First-principles data

a-InGaZnO₄ cooled at a rate of 3 × 10¹² K/s, O atom (of a hydroxyl; neighbours In at 2.19 Å (which has 6 O), In at 2.21 Å (6 O), In at 2.26 Å (6 O); H at 1.021 Å; 1.02 Å from the defect) at interstitial H (charge +1; as a hydroxyl; nearest metals Ga at 2.5 Å, Ga at 2.6 Å, In at 2.6 Å, In at 2.7 Å and In at 2.7 Å) / r2SCAN (remark: such values missed their lab check; a learned potential made the glass) / quadrupole coupling C_Q of ¹⁷O -2.76 MHz / field-gradient asymmetry η 0.19
clean (111) surface of copper, reaction Hf(NEtMe)4 → Hf(NEtMe)3* + NEtMe* (Hf(NEtMe)4 = tetrakis(ethylmethylamido)hafnium) at a full inhibitor layer of butylphosphonic acid (bound by BuPO3H2 → PC4H10O3* + ½ H2; 5.4 per nm²), supercell area of 1.48 nm² / optB88-vdW//r2SCAN+rVV10 (remark: not checked against measurements; a surface atom is drawn up, over an unknown barrier; from a constrained structure, not a true saddle; its electronic state is in doubt) / transition-state energy (relative to the separated reactants) 2.71 eV / activation barrier (from the adsorbed state) 3.53 eV / shift of the transition-state energy by the inhibitor (inhibited less uninhibited surface, each at its best site) 3.81 eV
densified vitreous SiO₂, one CO2 molecule, in the ring of 8 Si and 8 O forming one cell's limiting constriction, whose centre lies 1.85 Å from the nearest atom of the undistorted network, shortest contact 2.39 Å for C···O / transition-state theory on r2SCAN+rVV10 (remark: not checked against measurements; the glass is a bond-switching model; uncertain by an order of magnitude or more; a real film may be far more permeable) / log10 of the permeability in mol/(m s Pa) (that cell's, dilute gas, 25 °C) -51.3 / log10 of the permeability in mol/(m s Pa) (that cell's, dilute gas, 200 °C) -38.4 / log10 of the permeability in mol/(m s Pa) (that cell's, dilute gas, 400 °C) -31.7 / log10 of the permeability in mol/(m s Pa) (that cell's, dilute gas, 900 °C) -24.9
Cu on Mo's site in free-standing monolayer 2H-MoTe2 / rev-vdW-DF2 / most stable charge with Fermi level in mid gap 0.00 e
fluorinated wurtzite ZnO (101̄0) surface with an F coverage of 11.9 nm⁻², ligand transfer F* + Ga(CH3)3 → CH3* + GaF(CH3)2, which hands CH3 to a top Zn atom (originally bonded to 4 F and 1 O), cell area 1.34 nm² / transition-state theory on rev-vdW-DF2//r2SCAN+rVV10 (remark: r2SCAN+rVV10 missed its lab check on barriers; a higher saddle may lie on the way; a lower path may exist; the barrier may be largely the molecule's release from another site; the products lie above the transition state; the surface is metastable, as it has a lower form) / log10 of the rate constant of crossing the barrier in s⁻¹ (from the adsorbed state, 150 °C) 10.2 / log10 of the rate constant of crossing the barrier in s⁻¹ (from the adsorbed state, 250 °C) 10.6 / log10 of the rate constant of crossing the barrier in s⁻¹ (from the adsorbed state, 350 °C) 10.9
amorphous HfO₂ surface with a starting OH density of 6.7 nm⁻², of which 3.3 nm⁻² has been replaced by chlorine, removal of one surface atom as HfCl4(g), cell area 1.20 nm² / r2SCAN+rVV10 (remark: not checked against measurements; a rebuilt layer, which a real surface needn't reach; an upper bound; one patch of a glass that a learned potential made) / removal energy (at the easiest site found, with any ligands taken from the surface) 7.55 eV
the gas-phase reaction Ge(iBu)Cl3 → GeHCl3 + Me2C=CH2 / transition-state theory on ωB97M(2)//PBE0-D3(BJ) (remark: not checked against measurements) / log10 of the high-pressure rate constant in s⁻¹ (200 °C) -21.6 / log10 of the high-pressure rate constant in s⁻¹ (300 °C) -15.6 / log10 of the high-pressure rate constant in s⁻¹ (400 °C) -11.3
amorphous Si3N4 with 4.3 NH2 and 4.3 NH per nm², trimethoxy(phenyl)silane adsorbed, 1.16 nm² cell / transition-state theory on r2SCAN+rVV10 (remark: not checked against measurements; one patch of a glass that a learned potential made; the reference surface relaxed to a lower form; the slab has a lower form) / Arrhenius activation energy of molecular desorption (250 °C) 0.88 eV / log10 of the prefactor of molecular desorption in s⁻¹ (250 °C) 18.5 / log10 of the rate constant of molecular desorption in s⁻¹ (150 °C) 8.0 / log10 of the rate constant of molecular desorption in s⁻¹ (250 °C) 10.1 / log10 of the rate constant of molecular desorption in s⁻¹ (350 °C) 11.4 / log10 of the rate constant of molecular desorption in s⁻¹ (450 °C) 12.4
pristine ruthenium (0001) substrate, surface Ru atom (bonded to 9 Ru, and to Cl of the adsorbate; level with the adsorbate-free surface's top heavy atom; one of 3 alike) beside reacted SiCl2 (split into ClSi (on Ru) and Cl (on Ru)), θ = 0.99 nm⁻² / PBEsol ΔSCF on r2SCAN+rVV10 geometries (remark: its lab check passed, but had no case like this; other products may be lower) / core-level Ru 3d5/2 binding energy (from the Fermi level, calibrated to one measured line) 279.78 eV / core-level Ru 3d5/2 binding-energy shift (relative to the substrate's own line) -0.21 eV
Cl-terminated Si(100)-(2×1) (one Cl per dimer atom), O atom (in O4Ru; bonded to Ru, and to 2 Si of the surface; O-Ru 2.17 Å, O-surface Si 1.67 to 1.68 Å; one of 2 alike) of reacted RuO4 (split into Ru (on Si) and 4 × O (on Si)), θ = 0.85 nm⁻² / r2SCAN+rVV10 (remark: other products may be lower) / height above the adsorbate-free surface's top heavy atom -2.2 Å
O interstitial in 2:1:1 (In:Ga:Zn) amorphous In-Ga-Zn oxide, at a site where it rests at charge 0 as a peroxide ion, with O bonded to In at 2.19 Å, In at 2.19 Å, and O bonded to Zn at 1.94 Å, Zn at 2.04 Å / HSE06 (relaxed in HSE06) (remark: a learned potential made the glass; not checked against measurements, and a related check on crystals missed; one site in one model) / effective correlation energy U -0.68 eV
O interstitial in amorphous In-Zn-O (In:Zn = 5:1), at a site where it rests at charge 0 as a peroxide ion, with O bonded to In at 2.19 Å, In at 2.20 Å, In at 2.64 Å, and O bonded to In at 2.13 Å, In at 2.29 Å, Fermi level at the conduction band minimum, against ½O2 / HSE06 (remark: a learned potential made the glass; not checked against measurements, and a related check on crystals missed; one site in one model) / formation energy (charge -2) 0.30 eV
acetic acid adsorbed on Ge(100)-(2×1), with one Cl on each dimer atom, intact molecule, surface coverage 0.78 nm^-2 / rev-vdW-DF2//r2SCAN+rVV10 (remark: not checked against measurements) / adsorption energy (negative if bound) -0.44 eV
three-coordinated Si dangling-bond site (all three neighbours Si) near the interface of HfO₂/SiO₂ on a Si(001) substrate, 0.7 Å deep in Si, interface 4, bottom Si(001)/SiO₂ interface / HSE06 (remark: one site in one model) / net spin moment (charge state 0) 1 μB / length of the Si atom's shortest bond, to Si (charge state 0) 2.327 Å / intrinsic atomic orbital (IAO) charge of the Si atom (charge state 0) -0.05 e / largest Hirshfeld spin of one atom, on Si (charge state 0) 0.55 μB
P-doped amorphous SiO2 (PSG) with eight Si atoms for every P atom (simulation cell Si₃₂P₄O₇₄), one CO molecule, bottleneck of one cell, d(center–nearest atom) = 2.21 Å in the unperturbed host, guest–host d_min = 2.53 Å for O···O / rev-vdW-DF2 on r2SCAN+rVV10 geometries (remark: not checked against measurements; the glass is a bond-switching model) / barrier to permeation (highest point of the easiest path through the glass, relative to the free gas) 0.90 eV / barrier to diffusion (highest point of the easiest path through the glass, relative to the lowest site) 1.21 eV
the reaction BH2Br* → BH2* + Br* on Mo(111) / harmonic transition-state theory on r2SCAN+rVV10//rev-vdW-DF2 (remark: the same calculation in rev-vdW-DF2 missed its lab check on barriers; no saddle, as the path falls straight to the products; a reactant or product has no intact minimum) / log10 of the backward rate constant in s⁻¹ (300 °C, per site at unit coverages) -4.0
dissociative electron attachment to gas-phase RuO producing Ru⁻ and O / r2SCAN-D4//ωB97X-D3(BJ) (remark: not checked against measurements; an atom's spin-orbit lowering may be too small) / thermochemical threshold energy at 0 K 4.40 eV
bare Co(0001), ordered monolayer of the phosphonic acid C11H25O4P (R-PO(OH)2 → RPO3H* + ½ H2, R = 11-hydroxyundecyl), 3.81 molecules per nm², 1 per cell / optB88-vdW on rev-vdW-DF2 geometries (remark: not checked against measurements; noisy by about 0.05 eV) / work function of the uncoated surface 5.23 eV
the reaction SiF2I* → SiF2* + I* on Co/Si-terminated CoSi(100) / optB88-vdW//rev-vdW-DF2 (remark: not checked against measurements) / reaction energy (each species adsorbed separately) 0.19 eV
gas-phase dissociation BMe3(PH3) → BMe3 + PH3 / ωB97M-V//ωB97X-D3(BJ) (remark: not checked against measurements) / bond dissociation energy at 0 K -0.02 eV
Lu-doped wurtzite GaN with Lu on 8.33% of cation sites, (0001) film, -3% epitaxial strain, one Ga₄₄Lu₄N₄₈ SQS supercell / LDA (remark: not checked against measurements) / electromechanical coupling kt² 0.7 %
hydroxylated α-Al2O3(0001), with 15.3 bridging OH per nm², band of the O-H stretch of hydrogen-bonded OH bonded to two Al (one mode per cell) at the reacting site after the step O-H* + SiMe2(NMe2)2 → O-SiMe2(NMe2)* + HNMe2, 1.4 nm² cell / PBEsol (remark: the product may have lower forms) / mean length of the stretching bonds 1.012 Å
body-centered cubic W, Zn–vacancy pair moving on the W sublattice, path: the lowest for long-range travel / PBEsol / migration barrier 1.88 eV
HCHO(ads) → HCO(ads) + H(ads) on MeCp-covered Ir(111) (1.9 MeCp/nm²), A = 1.61 nm² / rev-vdW-DF2 (remark: the saddle is mainly another motion than the bond's breaking) / C-H distance in the transition state (breaking bond) 1.18 Å / magnitude of the transition state's imaginary frequency (rigid slab) 153 cm-1 / net Bader charge on the adsorbate in the transition state -0.51 e / zero-point correction to the forward barrier -0.07 eV